Computed values

When the I_Te–V_Cd center in zinc-blende cadmium telluride (charge -1, atom: I with 3 Cd at 2.98 Å, part of the defect) is calculated with PBEsol ΔSCF on r2SCAN geometries (remark: such values missed their lab check, which had only other elements), the I 3d binding energy minus that of iodine substituting for tellurium in charge state +1 is -0.68 eV. When an ordered monolayer of the thiol C8H18S (R-SH → RS* + H*, R = octyl, H* on a surface anion) on clean monoclinic ZrO2(001) is calculated with rev-vdW-DF2 (remark: this kind of calculation missed its lab check; at one density or more, includes a rearrangement of the surface), the energetically most favourable coverage on a per-molecule basis, of 2.48 and 3.73 is 3.73 molecules/nm². We ran LAK + defect scattering theory on Cl at a vacancy of W near W on Si's site in pentatungsten trisilicide [I4/mcm, #140] (replacing one 8h Si atom) (remark: not checked against measurements; spin-orbit coupling would change it) and found that its orientationally averaged specific residual resistivity (dilute limit) is 86.4 μΩ cm per at.%. We ran optB88-vdW//rev-vdW-DF2 on the elementary step HCOOH(ad) → HCOO(ad) + H(ad) on acac-modified Ir(111) (ligand density 3.1 nm⁻²) (1.61 nm² cell, acac: acetylacetonate) (remark: the same calculation in rev-vdW-DF2 missed its lab check on clean surfaces' barriers; the layer has a lower arrangement that the search missed; counts from the reactant's rearranged layer; the top may be too high, as its layer is in a higher form than the reactant's; the search may have missed a lower arrangement of the layer; it binds differently on the clean surface; the clean surface's cell may differ in width) and found that its ΔE_TS relative to the clean surface (gas-phase reference for both) is 0.53 eV. When a surface Hf atom (bonded to 4 F and 4 O; 2.2 Å below the adsorbate-free surface's top heavy atom) beside intact adsorbed trisilylamine on fluorinated (-111) face of monoclinic-phase HfO2 carrying 18.3 fluorine atoms per square nanometer (coverage 0.76 per nm²) is calculated with PBEsol ΔSCF on r2SCAN+rVV10 geometries (remark: its lab check passed, but had no case like this; the surface is metastable, as it has a lower form; a bond of the surface opens; less sure for a transition metal in a compound), the ΔBE(Hf 4f7/2) vs. the substrate peak is 0.93 eV. When an In atom (bonded to 5 O at 2.09 to 2.17 Å) in amorphous In-Ga-Zn oxide (In:Ga:Zn = 2:1:3) (defect-free, quenched sample 7) is calculated with HSE06 on r2SCAN geometries (remark: such values missed their lab check, which had only other elements; a learned potential made the glass), the quadrupole coupling constant C_Q of ¹¹⁵In is 267 MHz. When the point defect Bi_Si in beta-silicon nitride [P6_3/m, #176] (charge 0, spin 1/2, about Cs symmetry, nucleus: Si with 4 N at 1.71 to 1.73 Å, 4.22 Å from the atom with the most spin, mean of 2 alike) is calculated with HSE06 (remark: this charge is never the stable one; the isotropic part lacks core polarization), the isotropic ²⁹Si hyperfine parameter A_iso is -6.21 MHz and the anisotropic ²⁹Si hyperfine constant b (A∥ = a + 2b) is -0.45 MHz. When polar orthorhombic Hf0.5Zr0.5O2 (space group Pca2_1) with 6.25% of the cations replaced by Ba and 12.5% by Nb (stress-free, one quasi-random Hf13Zr13Nb4Ba2O64 cell, uniform polarization reversal with the polar and spacer layers swapping roles) is calculated with r2SCAN+rVV10 (remark: not checked against measurements), the total energy change on polarization reversal with the dopant configuration frozen is -4.9 meV per formula unit and the ferroelectric polarization P_s along c, half of the total reversal 2P_s is 49.6 μC/cm2. We ran r²SCAN on single-layer SnS with the SnS structure (at +4% biaxial strain, in a form that is relaxed from a start with the two planes slid opposite ways, and the metals close together between the chalcogens, on the polar form's lattice) (remark: not checked against measurements) and found that its total energy with respect to the polar structure is 205.95 meV per 4-atom cell. When the band of the antisymmetric Si-O stretch of O bonded to two Si (one mode per cell) at the reacting site before the step O-SiMe3* + ZrCp(NMe2)3 → O-Zr(C5H5)(NMe2)2* + SiMe3(NMe2) (earlier: SiMe3(NMe2) binds at O-H and loses NMe2 as HNMe2) on alpha-cristobalite SiO2 (101) surface carrying 4.9 × 10¹⁴ single silanols/cm² (1.6 nm² cell) is calculated with PBEsol (remark: not checked against measurements), the out-of-plane IR intensity per cell is 300 km/mol. When an O atom (of a hydroxyl; neighbours Ga at 1.96 Å (which has 5 O), In at 2.15 Å (6 O); H at 0.995 Å; 1.0 Å from the defect) at interstitial H (charge +1; as a hydroxyl; nearest metals Ga at 2.4 Å, Ga at 2.5 Å, In at 2.5 Å, Ga at 2.8 Å and Ga at 2.9 Å) in a-In-Ga-O (cation ratio In:Ga = 1:5) (1 eV broadening, energy scale calibrated to ZnO's measured peak) is calculated with r2SCAN with half a core hole (remark: not checked against measurements; a learned potential made the glass), the maximum cross-section σ_max of the 1st of 2 O K-edge absorption peaks is 0.94 Mb and the peak absorption cross section at the oxygen K edge (2nd peak out of 2) is 1.44 Mb. We ran r²SCAN on o-ZrO2 (Pca2_1) anion-doped with S on 1.56% of the anion sublattice (stress-free, Zr32O63S cell, uniform polarization reversal through the tetragonal structure) (remark: not checked against measurements) and found that its total energy change on polarization reversal with the dopant configuration frozen is 0.1 meV per formula unit and its ferroelectric polarization P_s along c, half of the total reversal 2P_s is 54.0 μC/cm2. We ran rev-vdW-DF2//r2SCAN+rVV10 on the reaction Sn* + 4 F* + 4 CF3COOH(g) → Sn vacancy + Sn(CF3COO)4(g) + 4 HF(g) at a top Sn atom (originally bonded to 6 F) on SnF4(001) (1.65 nm² cell) (remark: r2SCAN+rVV10 missed its lab check on which materials etch) and found that its overall reaction energy, normalized per atom removed is 3.10 eV. When an O atom (neighbours Ga at 1.83 Å (which has 4 O), Zn at 1.88 Å (4 O), Zn at 1.90 Å (5 O)) in low-density non-crystalline InGaZnO4 (mass density 5.53 g/cm³) (defect-free, quenched sample 4, 1 eV broadening, energy scale calibrated to ZnO's measured peak) is calculated with r2SCAN with half a core hole (remark: such values missed their lab check; a learned potential made the glass), the oxygen K-edge XAS onset (0.25 Mb cross-section threshold) is 532.23 eV, the absorption-weighted mean photon energy ⟨E⟩ at the O K edge from 528 to 548 eV is 539.27 eV, the O K-edge XANES peak energy (peak 1 of 3) is 536.5 eV, the energy of the 2nd of 3 peaks in the O K-edge XANES is 543.3 eV and the energy of the 3rd of 3 peaks in the O K-edge XAS spectrum is 545.8 eV. When Si on Ge's site in α-quartz GeO2 [P3121] (charge 0, C2 symmetry, local vibrational mode: the 4th highest of 10, mostly of atoms other than the defect's Si) is calculated with r²SCAN (remark: its lab check passed, but had no case like this; may lie within the host's longitudinal optical band), the harm. freq. is 1012 cm^-1. We ran rev-vdW-DF2 on Nb-substituted Rh(111) (one host atom replaced in the top layer) and found that its vertical offset of Nb above the highest atoms of the clean substrate is 0.02 Å, its off-center displacement of Nb is 0.02 Å, its shortest Nb–Rh distance is 2.64 Å, its Bader charge on Nb is 1.29 e and its largest atomic displacement in the host lattice is 0.03 Å.